Computed values

Within r2SCAN with HSE06 band edges, C at the As position (C_As) in InGa7As8 (F-43m) (16e position (0.13, 0.13, 0.13), grown under conditions most conducive to this defect) is found to have a ΔH_f (E_F = E_VBM + E_g/2) of 1.69 eV.